| formula | space group | theory | remark | mixing enthalpy with respect to P1 Ga3Al3AsSb5 and P1 Ga3B3AsSb5 [meV atom⁻¹] |
|---|---|---|---|---|
| Ga3Al2BAsSb5 | Cm | RPBE | doubtful: it includes the strain energy of another functional's geometry | 14.44 |